First-principles data

We ran PBEsol on the indium scandium fluoride InSc2F9 (Cmmm, No. 65) and found that its Debye temperature from elastic constants is 467.3 K. We ran PBEsol on In2AlP3 (P3m1) and found that its Debye temperature from elastic constants is 342.3 K.